Simulation summary

## GaAl$_3$P$_4$ (P-43m, No. 215), Ce replacing Ga, under the most favorable growth conditions for the defect
r2SCAN with HSE06 band edges results
remark: further charges may be stable
defect formation energy at the valence band maximum (q = +1): 2.11 eV
defect formation energy at the valence band maximum (q = 0): 2.69 eV
defect formation energy at the valence band maximum (q = -1): 5.32 eV

## Sn$_7$GeO$_{16}$ (Immm, No. 71), Cl replacing O, 8l Wyckoff site, x = 0, y = 0.19, z = 0.38, chemical potential limit most favouring the defect
r2SCAN with HSE06 band edges results
remark: further charges may be stable
defect formation energy at the valence band maximum (q = +1): -0.38 eV

## TlTaS$_3$ (Pnma, No. 62), Gd replacing Tl, under the most favorable growth conditions for the defect
r2SCAN with HSE06 band edges results
remark: further charges may be stable
defect formation energy at the valence band maximum (q = +2): -0.87 eV
defect formation energy at the valence band maximum (q = +1): 0.20 eV
defect formation energy at the valence band maximum (q = 0): 1.29 eV

## Ag$_2$CdO$_4$ (I4$_1$/a, No. 88), O interstitial, in equilibrium with the host's decomposition products
r2SCAN with HSE06 band edges results
defect formation energy at the valence band maximum (q = +1): 0.86 eV